Compound & System & Theory & Remark & Standard Gibbs energy change at 25 °C [kJ/mol] \\
\hline
the aqueous conversion of [Fe(C3H2O4)2(H2O)2]⁻ (octahedral, sextet, ligand bound by 4 carboxyl O) to [Fe(C3H2O4)2(H2O)]⁻ (trigonal bipyramidal, sextet, ligand bound by 4 carboxyl O) & balanced by liquid water; ligand, in any protonation state: malonate & PBE0-D3(BJ)/SMD//B3LYP-D4 with no outer waters & not checked against measurements & 12.0 \\
aqueous conversion of [Pb(C2O4)(H2O)2] (distorted seesaw, singlet, ligand bound by 2 carboxyl O) to [Pb(C2O4)(H2O)] (trigonal pyramidal, singlet, ligand bound by 2 carboxyl O) & balanced by liquid water; ligand, in any protonation state: oxalate & ωB97M-V/SMD//B3LYP-D4 with no outer waters & not checked against measurements & -1.2 \\